DFT results

## tetragonal Y2BiO2 (space group I4/mmm, No. 139), XPS Bi 4f signal, reference: bismuth, in space group 166
DFT-r2SCAN results
binding energy from the Fermi level: 156.04 eV
binding energy shift: -0.96 eV
initial state part of the shift: -0.62 eV
screening part of the shift: -0.34 eV